Formula	Functional	Remark	Decimal logarithm of the current density due to tunnelling at breakdown [A/cm²]
0.8-µm-thick Al3GaP4 layer doped at 1 × 10¹⁵ cm⁻³	VASP (PBE)	an upper limit	-20
1.12-µm-thick Al2Ga2As3Sb layer doped at 1 × 10¹⁵ cm⁻³	VASP (mBJ)	an upper limit	-20
3C-BN voltage-blocking layer 30 µm thick with a dopant concentration of 2·10¹⁵ cm⁻³	VASP (mBJ)	an upper limit	-20
2H-BP with a thickness of 10 µm and a doping density of 1 × 10¹⁶ cm⁻³	VASP (mBJ)	an upper limit	-20
0.95-µm-thick Ga2AsP layer doped at 1 × 10¹⁵ cm⁻³	VASP (mBJ)	an upper limit	-20
1-µm-thick GaP layer doped at 1 × 10¹⁵ cm⁻³	VASP (mBJ)	an upper limit	-20
1.5-µm-thick Al3InAsP3 layer doped at 1 × 10¹⁵ cm⁻³	VASP (PBE)	an upper limit	-20
cubic (3C) SiC film 7 microns thick with a dopant density of 1 x 10^16 cm^-3	VASP (mBJ)	an upper limit	-20